Computed values

Q: What does r²SCAN+rVV10 give for a T-phase (P42/nmc) Hf0.5Zr0.5O2 (112) film with 7 layers of metal ions and vacuum on both sides (3.6 x 3.6 x 5.2 Å reference cell for hkl, interleaved Hf and Zr planes, uncovered surfaces) (remark: not checked against measurements; it may have no barrier to the lower form; only metastable)?
A: The average bond length in cation layer 1 from the surface with the higher vacuum level is 2.074 Å, the average bond length in cation layer 2 from the surface with the higher vacuum level is 2.094 Å, the average bond length in cation layer 3 from the surface with the higher vacuum level is 2.138 Å, the average bond length in cation layer 4 from the surface with the higher vacuum level is 2.130 Å, the average bond length in cation layer 5 from the surface with the higher vacuum level is 2.135 Å and the average bond length in cation layer 6 from the surface with the higher vacuum level is 2.092 Å.

Task: estimate the r²SCAN+rVV10 result for a freestanding (110)-oriented rutile GeO2 (P42/mnm) film 4 cation layers thick (2×1 supercell, 2 HF adsorbed on each surface per 36 Å² cell) (remark: not checked against measurements).
Answer: average bond distance in metal layer 1 counting inward from the surface (mean of top and bottom) 1.884 Å and average bond distance in metal layer 2 counting inward from the surface (mean of top and bottom) 1.888 Å